| crystal | case | method | remark | vibrational frequency in the harmonic approximation [1/cm] |
|---|---|---|---|---|
| SiO2(101) (α-cristobalite, 4.9 single silanols/nm²) | gain peak (mostly the O-H stretch of weakly hydrogen-bonded OH bonded to Si; the lower in wavenumber of 2 such) in the infrared difference spectrum (after less before, reacting groups only, field normal to the surface, 20 cm-1 line width) of the step O-MoOCl3* + NH3 → O-MoOCl2(NH2)* + HCl (earlier: MoOCl4 binds at O-H and loses Cl as HCl), A_cell = 1.6 nm² | r2SCAN+rVV10 | such values missed their lab check in r2SCAN+rVV10; the product may have lower forms | 3660 |